DFT results

| Compound | System | Theory | Remark | Result |
|---|---|---|---|---|
| α-cristobalite SiO2(101) with 4.9 single silanols per nm² | etch step (*O)2SiF2 + HCl(g) → (*O)SiClF2 + *OH (HCl breaking the Si-O back bond; once the site has reacted with 1 HF), 1.63 nm² cell | RPBE//r²SCAN+rVV10 | r2SCAN+rVV10 missed its lab check on barriers | barrier height measured from the adsorbed state 1.66 eV; energy of the transition state relative to the isolated reactants 1.50 eV; energy barrier for the back reaction 0.87 eV |
| otherwise Cl-passivated Si(001)-2×1 surface | reaction SiH3CH3(g) → SiH2CH3* + H* (dissociative adsorption) at the two atoms of one dimer (bare Si and bare Si), 2.36 nm² cell | HSE06-D3(BJ)//r²SCAN+rVV10 with a CCSD(T) cluster correction | r2SCAN+rVV10 missed its lab check on barriers | ΔE‡ (from the adsorbed state) 0.40 eV; apparent activation energy (TS relative to the separated reactants) -0.34 eV; activation energy for the back reaction 2.17 eV |